First-principles data

According to DFT (PBEsol), orthorhombic Fe2Pt3PdNi2 (Pmm2, orthorhombic) has a formation energy from the elements of -0.14 eV per atom.

According to MACE-MPA-0 (machine-learned potential), PdPt3O3Te (Pm) (remark: doubtful: it relaxed to a cell whose proportions differ from the given one's by over 8%) has a formation energy from the elements of -0.29 eV per atom.

At the DFT (PBE) level, trigonal Hf2Nb (P-3m1, trigonal) (at a pressure of 2 GPa) shows a volumetric change of -1.623 %.

According to DFT (PBE), orthorhombic GeZr3O8 (Pmmm, orthorhombic) (remark: doubtful: it includes the strain energy of another functional's geometry) has a formation energy from the elements of -2.74 eV per atom.